DFT results

Compound, System, Theory, Remark, "Polarisation-induced change in mean electron barrier Δφn (both interfaces, up state minus down state) [eV]", Energy difference between polarization states (up minus down) [J/m^2]
slab of Pca2_1 Hf0.5Zr0.5O2(111) in contact on both sides with the (111) surface of short-circuited iridium electrodes, "6 cation planes thick, ordered alloy, fcc Ir strained to fit the film, abrupt single-domain model, polarization counted from cubic fluorite, with 1/2 H added for each outermost cation at its top interface", RPBE on r²SCAN+rVV10 geometries, not checked against measurements, -0.17, 0.05